Computed values

Within r2SCAN, Li₃Cu₂PtO₆ (C2/m) is found to have an average volume per atom of 9 A^3/atom.
Ag₂PuO₄ (Cmmm) was studied in r²SCAN+U, where its 2p orbital population per O atom (occupied states) equals 4.5 and its mean energy of the filled oxygen 2p states measured from the valence band edge equals -3.71 eV.
Rh₂AuIn₂ (P4/mbm) was studied in r2SCAN, where its plasma frequency ω_p equals 4.32 eV, its root-mean-square Fermi velocity equals 5.65 ×10⁵ m/s, its resistivity–mean free path product (ρλ) equals 15.8 ×10⁻¹⁶ Ω m², its ħω_p,min equals 4.23 eV, its maximum plasma frequency equals 4.50 eV and its resistivity scaling figure of merit ρλ for the best axis equals 14.4 ×10⁻¹⁶ Ω m².
K₂CaRhO₄ (P2/m) was studied in r2SCAN, where its net magnetization equals 0.1 μ_B/atom.
Sr3In2Sn (Cmmm) was studied in r2SCAN, where its E_form equals -0.6 eV/atom.
Within r2SCAN, La₂Pd₃GaSi₄ (P4̄m2) (remark: metallic, and in good metals electrons carry most of the heat) is found to have a bulk modulus divided by modulus of rigidity of 2.43, a v_l of 5.15 km s⁻¹, a shear sound velocity of 2.66 km s⁻¹, an average speed of sound of 2.97 km s⁻¹, a Debye temperature of 335 K and a glass limit of κ_lat of 0.83 W m⁻¹ K⁻¹.
Within r2SCAN, NiPd₂Zn₅ (I4/mmm) is found to have an average volume per atom of 13 A^3/atom.
Within r²SCAN+rVV10 shifted to the HSE06 gap, C₆H₂₄N₄O₈ (P1̄) is found to have a long-wavelength refractive index of 1.55, an electronic dielectric constant of 2.40, an optical constant n at 589 nm of 1.56, a long-wavelength birefringence of 0.034, a birefringence value (Δn) at λ = 589 nm of 0.035 and an Abbe coefficient of 76.
Within r2SCAN, Sc₃Ni₂Zn₉ (Immm) is found to have an orbital-resolved DOS at E_F for Sc 3d (eV⁻¹ per Sc atom) of 1.35, an orbital-resolved DOS at E_F for Ni 3d (eV⁻¹ per Ni atom) of 0.67 and an orbital-resolved DOS at E_F for Zn 3d (eV⁻¹ per Zn atom) of 0.014.
Within r²SCAN+U, La₂CuFeO₆ (R3̄) is found to have a distance to the convex hull of 0.0 meV/atom and a density of 6.94 g/cc.
crednerite CuMnO₂ was studied in HSE06, where its calculated band gap equals 1.9 eV.
Pb₂YSbO₆ (Fm3̄m) was studied in r2SCAN, where its 6s orbital population per Pb atom (occupied states) equals 1.9, its mean energy of the filled lead 6s states measured from the valence band edge equals -6.11 eV, its 6p orbital population per Pb atom (occupied states) equals 0.9, its mean energy of the filled lead 6p states measured from the valence band edge equals -2.48 eV, its 4d orbital population per Y atom (occupied states) equals 1.3 and its mean energy of the filled yttrium 4d states measured from the valence band edge equals -3.10 eV.
Within HSE06, LiReO₂F₄ (P4̄2₁m) is found to have a calculated band gap of 5.0 eV.
MgAg6Sn (P4/mmm) was studied in r2SCAN (remark: metallic, and in good metals electrons carry most of the heat), where its bulk modulus divided by modulus of rigidity equals 3.91, its v_l equals 3.63 km s⁻¹, its shear sound velocity equals 1.59 km s⁻¹, its average speed of sound equals 1.79 km s⁻¹, its Debye temperature equals 203 K and its glass limit of κ_lat equals 0.55 W m⁻¹ K⁻¹.
KNaTeO4 (P21/m) was studied in r2SCAN, where its average volume per atom equals 18 A^3/atom.
Ti₅Ga₂Sb₂ (Cmce) was studied in r2SCAN, where its net magnetization equals 0.0 μ_B/atom.
Within r²SCAN+rVV10 shifted to the HSE06 gap, Ca₃Se₂S (Immm) is found to have a lowest photon energy with direct absorption coefficient α_dir ≥ 1 μm⁻¹ of 3.90 eV, a calculated blueshift of the absorption onset from the bandgap of 0.88 eV, a lowest photon energy with direct absorption coefficient α_dir ≥ 10 μm⁻¹ of 4.08 eV, a linear absorption coefficient (direct transitions, 589 nm) of 0.00 per μm and an ideal solar cell efficiency for a 0.5 μm thick absorber with direct absorption only of 0.1 %.
K₃NaZr₂Te₆ (C2/m) was studied in r²SCAN+rVV10, where its calculated smallest same-k valence-to-conduction gap with SOC equals 1.10 eV.
alpha-ZrSb₂ was studied in r2SCAN, where its 4d orbital population per Zr atom (occupied states) equals 3.2, its occupied Zr 4d band centre relative to E_F equals -2.42 eV, its 5s orbital population per Sb atom (occupied states) equals 1.6, its occupied Sb 5s band centre relative to E_F equals -9.67 eV, its 5p orbital population per Sb atom (occupied states) equals 3.4 and its occupied Sb 5p band centre relative to E_F equals -3.24 eV.
Within r2SCAN, ScRu₂Si (Fm3̄m) is found to have an orbital-resolved DOS at E_F for Sc 3d (eV⁻¹ per Sc atom) of 0.51, an orbital-resolved DOS at E_F for Ru 4d (eV⁻¹ per Ru atom) of 1.06 and an orbital-resolved DOS at E_F for Si 3p (eV⁻¹ per Si atom) of 0.42.
K₃NdSm₂Te₆ (C2/m) was studied in r²SCAN+rVV10, where its electron effective mass m* equals 0.48 m_0.
Within r²SCAN+U, Rb2NaFeO4 (C2) is found to have a net magnetization of 0.0 μ_B/atom.
C₂₂H₁₆Cl₂N₆O₄ (P1̄) was studied in HSE06, where its calculated band gap equals 2.3 eV.
Within HSE06, Ca₈AuP₅ (I4̄) is found to have a calculated band gap of 1.7 eV.